Calculated properties

We ran rev-vdW-DF2 on a parallel bilayer of HfS2 in AbC AbC stacking (sites lettered from the bottom, anions in capitals) (remark: not checked against measurements) and found that its frequency of the shearing vibration between rigid layers is 17.0 1/cm and its rigid-layer compressional mode frequency is 32.7 1/cm. When a parallel bilayer of ZrSe2 in AbC BcA stacking (sites lettered from the bottom, anions in capitals) is calculated with optB86b-vdW (remark: not checked against measurements), the frequency of the shearing vibration between rigid layers is 9.2 1/cm and the rigid-layer compressional mode frequency is 30.8 1/cm. We ran r2SCAN+rVV10 on a bilayer of α-In2Se3-type Ga2Se3 (fourfold side up) on α-In2Se3-type Ga2Se3 (fourfold side down) in AbBcA BcAaB stacking (anion positions in capital letters, lowest atomic plane first) (remark: not checked against measurements; rough, as the fitted sliding curve is poor) and found that its frequency of the shearing vibration between rigid layers is 13.3 1/cm.